DFT results

Ti₃In in Cmcm by SCAN+rVV10 => density of states within about 0.4 eV of the Fermi level 1.184 states/eV per atom